DFT (r2SCAN) run on Ti2Ta2GeSi (P4mm), neutral Kr interstitial, 24-atom cell, from the pure elements finished: formation enthalpy = 12.5 eV